Rh3Ge7 (Im-3m), compare: mixture | RPBE | volume in RPBE 17.19 Å³ per atom | formation energy in RPBE -0.286 eV per atom